crystal & case & theory & remark & length of the shortest magnesium–oxygen bond [Å] & max. Mg-O bond distance [Å] \\
\hline
clean MgO(100) surface & surface Mg atom (bonded to 5 O; 2.2 Å below the adsorbate-free surface's top heavy atom) beside intact adsorbed Mo(CO)6, coverage 0.71 per nm² & r2SCAN+rVV10 & a bond of the surface opens & 2.04 & 2.07 \\